{"formula": "monoclinic ZrO2", "sg": "P21/c", "case": "Cl_O–H_i pair, charge +1, spin 1/2, on the O site with 3 Zr at a mean 2.09 Å, about C1 symmetry, nucleus: O with 4 Zr at 2.14 to 2.27 Å, 2.2 Å from the atom with the most spin", "xc": "r2SCAN on HSE06 geometries", "remark": "this charge is never the stable one", "¹⁷O quadrupolar coupling constant CQ [MHz]": -0.74, "integrated spin magnetization in the atom's Voronoi volume [electrons]": 0.029}
{"formula": "interstitial-type O defect near the boundary of a SiO2 layer on Si3N4", "case": "1.5 Å from interface 2 on the amorphous Si3N4 side, Fermi level at the a-Si3N4 VBM, O2 molecules as reference, 3 Si neighbours (q = +2), 2 Si neighbours (q = -2)", "xc": "r²SCAN", "remark": "one site in one model; includes a wider rearrangement of the stack; the defect moves or rebonds away from this site; not checked against measurements", "E^f (q = +2) [eV]": 0.83, "E^f (q = +1) [eV]": 0.17}
{"formula": "cubic Y2O3", "sg": "Ia-3", "case": "N_O–Si_Y pair, charge -2, C1 symmetry, local vibrational mode: the 3rd highest of 3, mainly a stretch of O-Si", "xc": "HSE06 at r2SCAN's lattice", "remark": "its lab check passed, but had no case like this", "harmonic frequency [1/cm]": 667}
{"formula": "thallium-doped SiGe (F-43m) with a dopant concentration of 3.7×10²⁰ atoms/cm³ (1.56% of the silicon replaced)", "case": "periodically doped ordered alloy, neutral impurities, r2SCAN cell parameters from before doping, excluding SOC", "xc": "r²SCAN", "remark": "not checked against measurements", "L-valley offset from the conduction band edge in the undoped material [eV]": 0.421, "L-valley energy shift with respect to the CB edge due to doping [eV]": -0.006}